Relaxed structures from a DFT study of the aqueous cleavage of the Si-Si bond of SiF3-SiH2F (a cluster model of silicon) by water; 3 further explicit waters

They can include metastable forms and fragments. Learned potentials proposed many of the starting structures.

The reactants' complex (4 F, 10 H, 4 O and 2 Si atoms, singlet), relaxed in B3LYP-D4 in a continuum of water:
20
pbc="F F F"
F 1.432 2.146 -0.879
Si 0.644 1.076 -1.776
F 1.184 -0.363 -1.321
F 1.266 1.275 -3.246
Si -1.67 1.281 -1.71
F -2.086 1.685 -3.254
O 1.646 0.371 2.011
O 1.357 -2.358 1.786
O -0.794 0.688 0.564
O -1.216 -1.907 0.968
H -2.36 0 -1.484
H -2.128 2.429 -0.911
H 0.85 0.608 1.488
H 2.388 0.776 1.537
H 1.582 -1.398 1.86
H 1.941 -2.704 1.094
H -1.021 -0.273 0.733
H -1.32 1.205 1.194
H -1.398 -2.352 0.126
H -0.297 -2.183 1.218

The products' complex (4 F, 10 H, 4 O and 2 Si atoms, singlet), relaxed in B3LYP-D4 in a continuum of water:
20
pbc="F F F"
F -0.791 -0.707 2.62
Si -0.048 -0.875 1.169
F -1.516 -1.426 0.488
F 1.393 -0.277 1.862
Si -3.311 -0.682 -1.896
F -2.222 0.523 -1.643
O 0.731 -2.3 0.819
O 3.533 1.143 1.016
O 1.702 2.15 -0.384
O -0.059 0.452 0.129
H -4.126 -0.23 -3.043
H -4.128 -0.812 -0.676
H -2.555 -1.905 -2.222
H 0.171 -2.955 0.378
H 2.535 1.813 0.151
H 4.19 0.644 0.504
H 0.935 1.461 -0.164
H 2.936 0.471 1.411
H -0.812 0.493 -0.489
H 1.442 3.019 -0.028

An intermediate (4 F, 10 H, 4 O and 2 Si atoms, singlet), relaxed in B3LYP-D4 in a continuum of water:
20
pbc="F F F"
F 2.76 -1.749 0.391
Si 1.571 -0.687 0.792
F 2.515 -0.143 2.122
F 0.632 -1.282 -0.532
Si -0.15 -1.206 2.296
F -1.617 -1.181 1.526
O -2.404 1.198 0.133
O -0.361 1.681 -1.35
O 1.645 0.822 0.041
O -0.28 -0.342 -2.927
H -0.297 -0.214 3.39
H -0.052 -2.561 2.896
H -3.223 1.101 -0.378
H -1.193 1.509 -0.77
H 0.445 1.422 -0.781
H -0.375 0.968 -2.087
H 2.142 1.496 0.531
H -2.271 0.338 0.575
H 0.141 -0.878 -2.223
H 0.373 -0.292 -3.643

The products' complex (4 F, 10 H, 4 O and 2 Si atoms, singlet), relaxed in B3LYP-D4 in a continuum of water:
20
pbc="F F F"
F 0.142 -1.151 2.436
Si 1.008 0.064 1.881
F 0.096 1.357 2.045
F 2.207 0.273 2.905
Si 1.012 2.379 -1.503
F -0.431 1.655 -1.23
O -1.804 -2.322 -0.239
O -2.496 0.287 0.215
O 1.545 -0.149 0.414
O 0.628 -1.811 -1.254
H 1.888 1.395 -2.164
H 0.719 3.523 -2.394
H 1.157 -2.624 -1.272
H -0.266 -2.077 -0.9
H -2.494 0.575 1.141
H -1.807 0.823 -0.214
H 1.541 2.834 -0.205
H -2.086 -1.403 -0.005
H -1.736 -2.789 0.608
H 1.178 -0.839 -0.266
